Si, complex formed by C on a lattice site and S on a lattice site, charge +1, spin 1/2, about C3v symmetry, nucleus: Si with 1 C at 1.91 Å and 3 Si at 2.37 to 2.41 Å, 1.91 Å from the atom with the most spin, mean of 3 alike by hybrid DFT (HSE06) (remark: sensitive to the k-mesh) → site spin magnetisation (Voronoi-cell integration) 0.003 electrons, s-orbital spin population in the atom's PAW sphere -0.004 electrons, site-projected net spin of p character (PAW sphere) -0.013 electrons, d-projected spin magnetization within the atom's PAW sphere 0.011 electrons